We ran r²SCAN on NbPtZn (space group P-6m2) and found that its electron-phonon resistivity at 300 K is 18.9 μΩ·cm.
When LaCo2GeSi (space group I4mm) is calculated with PBEsol, the electron-phonon resistivity at 300 K is 19.2 μΩ·cm.